DFT-r2SCAN predicts that hexagonal AuHf6Sb2 [P-62m, no. 189] has a Sb 5p electron count per atom (filled states) of 3.6 and an antimony 5p band centre (filled states only, Fermi level at zero) of -4.03 eV.
r2SCAN+rVV10 gives triclinic C8H11N5O4 [P-1, no. 2] a N 2p electron count per atom (filled states) of 3.9 and a centre of gravity of the occupied N 2p states with respect to the top of the valence band of -4.25 eV.
DFT-r2SCAN predicts that tetragonal GaPt2Mg [I4/mmm, no. 139] has a Pt 5d electron count per atom (filled states) of 9.1, a platinum 5d band centre (filled states only, Fermi level at zero) of -3.94 eV, a Ga 4s electron count per atom (filled states) of 1.3, a gallium 4s band centre (filled states only, Fermi level at zero) of -7.63 eV, a Ga 4p electron count per atom (filled states) of 2.6 and a gallium 4p band centre (filled states only, Fermi level at zero) of -4.55 eV.
DFT-r2SCAN gives Cs2BaCu3F12 [C2/m] a Cs 5p electron count per atom (filled states) of 6.0, a cesium 5p band centre (filled states only, Fermi level at zero) of -6.21 eV, a Ba 5p electron count per atom (filled states) of 5.9, a barium 5p band centre (filled states only, Fermi level at zero) of -10.43 eV, a Cu 3d electron count per atom (filled states) of 8.8 and a copper 3d band centre (filled states only, Fermi level at zero) of -3.79 eV.